DFT results

compound; space group; case; theory; frequency below which heat is carried in 100 nm grains (50%) [cm-1]; frequency below which heat is carried in 100 nm grains (90%) [cm-1]
PaS8Sc3Tl3; R-3m; at 600 K; r²SCAN+rVV10; 71; 253
Ga3AsTeSe2; Cm; at 600 K; r²SCAN+rVV10; 54; 97
BaPdS2; Cmcm; at 300 K; r²SCAN+rVV10; 68; 165
Mg2NiO4; Imma; at 300 K; r²SCAN+U; 137; 337